Ga6O (No. 166) | MACE-MPA-0 (machine-learned potential) (remark: without LO-TO splitting) | highest zone-center phonon frequency: 506 cm⁻¹
orthorhombic CHN (No. 44) | HSE06+D3 (remark: doubtful: two programs disagree under rVV10) | lattice constant a: 3.899 Å | lattice constant b: 4.967 Å
Cu4Ga (No. 121) | DFT (LDA) | calculated band gap: 0.0 eV
In3Al2NSb4 (No. 5) | DFT (r2SCAN) (remark: doubtful: the gap is so narrow that the bands may be crossed or inverted) | calculated smallest direct gap: 0.029 eV
Sr2Pd4As3Sb (No. 115) | DFT (r2SCAN) | density of states within about 0.2 eV of the Fermi level: 0.479 states/eV per atom
NaLi3ZrSe2S2 (No. 35) | DFT (PBEsol) (remark: doubtful) | mean electron effective mass: 1.04 electron masses
MnS6F2 (No. 12), ferromagnetic order | rev-vdW-DF2 | calculated band gap: 1.0 eV
BaRhO6Br (P312) | DFT (PBEsol) (remark: doubtful) | static dielectric constant: 20
CsSbTe2 (No. 160) | RPA@r2SCAN (remark: doubtful: it includes the strain energy of another functional's geometry) | formation energy: -0.6 eV per atom
Ta2TiSiC4 (No. 156), P3m1 configuration, 40% heteroatomic pairs | rSCAN | calculated band gap: 0.0 eV
HfV2WO10 (No. 75) | DFT (r2SCAN) (remark: doubtful: two programs disagree under PBEsol) | reflectance at 589 nm: 20.14 % | extinction coefficient at 193 nm: 1.093
LiSc4Ru2 (No. 166) | PET-OMat-S (machine-learned potential) | bulk modulus: 85 GPa
HgSiSe (No. 156), at a pressure of 2 GPa | DFT (r2SCAN) | density of states within about 0.2 eV of the Fermi level: 0.272 states/eV per atom | mean Fermi velocity: 7.778 10⁵ m/s
Cd4Mg3S6Se (No. 160) | DFT (PBEsol) | mean electron effective mass: 0.17 electron masses
WSb2 (Pa-3) | LAK | formation energy: 1.0 eV per atom
Hf4ZrS9Te (No. 156), biaxial ε_∥ = -1%, (0001) plane | r2SCAN+D3(BJ) | lattice constant a: 3.620 Å | lattice constant c: 29.98 Å | density: 5.960 g/cm³ | mean distance to the nearest neighbour: 2.554 Å | shortest distance from S to its first shell of neighbours: 2.494 Å | longest distance from S to its first shell of neighbours: 2.556 Å
UPdSn (No. 191) | DFT (LDA) | density of states within about 0.2 eV of the Fermi level: 1.986 states/eV per atom
Zr4Mo3 (C2/m) | DFT (r2SCAN) | volume: 19 Å³ per atom
InScO3 (R3m) | DFT (PBEsol) | hole mass (harmonic mean over directions): 0.692 m_e | shear modulus (Hill average): 57.87 GPa | Young's modulus (Hill average): 155.4 GPa | elastic constant C11: 266.1 GPa | elastic constant C12: 177.6 GPa
CrIr3Ru2 (Amm2) | DFT (r2SCAN) | longest distance from Ru to its first shell of neighbours: 2.739 Å
cubic perovskite TlNiF3 (Pm-3m), +2% biaxial strain in the (110) plane, other dimensions held | DFT (PBEsol) (remark: doubtful: the result may have an error that comes from the set-up or the analysis) | largest spin moment on one atom: 1.570 μB
Mg3ZnPb2S4Se2 (No. 1), constrained to the Mg3ZnCd2S4Se2 lattice | GW (G0W0 from r2SCAN) | calculated smallest direct gap: 3.072 eV
Pb5SnZnTe7 (R3m) | hybrid DFT (HSE06) | calculated smallest direct gap: 0.938 eV
CsCrSO6 (No. 149) | hybrid DFT (HSE06) | largest spin moment on one atom: 1.254 μB
Ag2ScTlS4 (I-4) | DFT (PBEsol) | mean electron effective mass: 0.31 electron masses
Cu4Zn2SiGeS4Te4 (No. 38) | hybrid DFT (HSE06) | calculated band gap: 0.6 eV
Ca2TiSnO6 (No. 225) | DFT (r2SCAN) | volume: 12 Å³ per atom
SrRuFeO6 (No. 149) | HLE16 | largest spin moment on one atom: 2.868 μB
Mo4Ag (No. 87) | DFT (r2SCAN) | density: 10.22 g/cm³ | mean distance to the nearest neighbour: 2.704 Å | lattice constant a: 7.070 Å | lattice constant c: 3.195 Å | mean distance from the Ag site to its 14 nearest neighbours: 2.954 Å
Lu3O4I (No. 123) | PET-MAD-S 1.6 (machine-learned potential) | lowest optical phonon at the zone centre (negative if imaginary): 34.80 cm⁻¹
C6Cl2N4S2 (No. 14), at a pressure of 4 GPa | rVV10 | mean electron effective mass: 1.31 electron masses
C26H16O2 (No. 14), at a pressure of 1.5 GPa | SCAN0 | calculated smallest direct gap: 3.210 eV